Computed values

Compound  Space group  Functional  Modulus of elasticity in shear [GPa]  Young's modulus [GPa]
IrVO4  I41md  r²SCAN+U  94  252
SrCu4As3  P4/mmm  r²SCAN  22  61